Measurements on unstrained MnO (Fm-3m) find a band gap of 3.6 eV (298 K). Calculations on rhombohedral manganese monoxide (space group R-3m) ((0001)-plane biaxial strain: -1.5%, cell clamped out of plane) with r2SCAN yield a calculated energy gap of 1.9 eV.
Calculations on cubic TlBiRbCsCl6 (space group F-43m) with PBE0 yield a calculated energy gap of 3.1 eV.
With LDA, we obtain for HfSi3O8 (space group Immm) (on the lattice of GeSi3O8) a calculated energy gap of 3.6 eV.
With B3LYP, we obtain for trigonal AlGaN2 (space group P3m1) a calculated energy gap of 4.5 eV.
With HSE06@PBE, we obtain for orthorhombic SnSiO4 (space group Pmmm) (at p = 20 GPa) a calculated energy gap of 4.7 eV.
Calculations on Sc8InGaAl2N12 (space group P-1) (-4.5% biaxial strain in the (001) plane, other dimensions held) with LDA yield a calculated energy gap of 0.5 eV.
With PBE, we obtain for rhombohedral Ta2Li16N8O (space group R-3) (ε_biax = -1.5% in the (0001) plane) a calculated energy gap of 3.4 eV.
With HSE06@PBE, we obtain for monoclinic Al4Ga4P3As5 (space group Pm) (-1.6% [010] uniaxial strain) a calculated energy gap of 1.8 eV.
Experiment gives unstrained SiC (6H, P63mc) a band gap of 3.0 eV (300 K, indirect). With HSE06@PBE, we obtain for 6H-silicon carbide (ε_biax = +1% in the (0001) plane) a calculated energy gap of 2.9 eV.
Experiment gives GeO2 (rutile, P42/mnm) an optical gap of 5.35 eV (direct-allowed transition). With PW91, we obtain for beta-quartz germania (space group P6_222) a calculated energy gap of 2.6 eV.
Calculations on monoclinic Co3PtPd2O6 (space group C2/m) (at p = 10 GPa) with LDA yield a calculated energy gap of 0.0 eV.
With MS2, we obtain for Pd4Se3S5 (space group R3) (+1.6% biaxial strain in the (0001) plane) a calculated energy gap of 0.0 eV.